Simulation summary

Calculations on Tl4V2O7 (P-3m1) with r²SCAN+rVV10 yield a mass per unit volume of 7.45 g cm⁻³, an energy above the lowest-energy combination of other phases of -22 meV per atom and a cohesive energy E<sub>c</sub> of 4.90 eV per atom. As measured, Tl4V2O7 (phase not stated) has a density of 8.21 g/cm³ (292 K).